crystal	space group	functional	density of states at the Fermi level [per eV per atom]
LaAuGaAl2	Imm2	DFT (r2SCAN)	0.24
VW₂Si₆	C222	DFT (r2SCAN)	0.24
Ba₃Pt₇Au₂	R3̄m	DFT (r2SCAN)	0.51
Mg6Zn2Sn	Immm	DFT (r2SCAN)	0.36
Ba2Ag3Sn5	P-4m2	DFT (r2SCAN)	0.31
YScZn₂	P4/mmm	DFT (r2SCAN)	0.90
VRh₂Pd	P4/mmm	DFT (r2SCAN)	0.94
ScCu₈Zn₄	I4/mmm	DFT (r2SCAN)	0.38
V₂IrC	P6₃/mmc	DFT (r2SCAN)	0.62
Sc2FeAl4Si2	I4/mmm	DFT (r2SCAN)	0.39
La2Mg6Ag3	P-62m	DFT (r2SCAN)	0.84
Y₂ZnIn₃	Fmmm	DFT (r2SCAN)	0.43
La3Ir2Ge4	C2/m	DFT (r2SCAN)	0.58
Li₂CdSb	Fm3̄m	DFT (r2SCAN)	0.24
VW₂Mo	Immm	DFT (r2SCAN)	0.43
Ti5B2Bi	I4/mcm	DFT (r2SCAN)	0.89
Ti₆WAl₅	Cmmm	DFT (r2SCAN)	0.86
Ba5Ga2Al3Ge	P-6m2	DFT (r2SCAN)	0.24
SrMgBi₂	I4/mmm	r2SCAN+rVV10	0.20
HfZrCu6	R-3	DFT (r2SCAN)	0.68
Rh7Sb	Fm-3m	DFT (r2SCAN)	1.03
RuPd₄Al₅	P4/mmm	DFT (r2SCAN)	0.25
Sr₃Pd₂Sb₃	Cmcm	r2SCAN+rVV10	0.28
Mg4ZnIn3	P4/mmm	DFT (r2SCAN)	0.34